Calculated properties

Crystal, Space group, Method, Remark, ΔE_f [eV per atom]
Bi2Sb6Se5STe6, Pm, LDA, -, -0.2
Ba3B6SnGeO16, P1, PBE, doubtful: it includes the strain energy of another functional's geometry, -2.4
monoclinic Al2LiNaO4, C2/m, PBE+D2, doubtful: it includes the strain energy of another functional's geometry, -2.8
monoclinic TiHfSi8C10, Cm, PBE, -, -0.2
orthorhombic PdPtGeSi, Pmc2_1, MACE-MPA-0 (machine-learned potential), -, -0.5
Li3Ag2, P4/mmm, PBE+D4, doubtful: it includes the strain energy of another functional's geometry, -0.1
hexagonal NbTaN2, P-6, PET-OMAD-S (machine-learned potential), -, -1.3
orthorhombic GaAu, Pnma, LDA, doubtful: it includes the strain energy of another functional's geometry, -0.3